We ran PBE on Ta₃SbO₁₀ [Pm] and found that its average of the 5 shortest interatomic distances from the Sb site is 1.977 Å.
When Sc2SbFeO6 [Cm] is calculated with PBEsol, the average of the 5 shortest interatomic distances from the Sb site is 2.176 Å.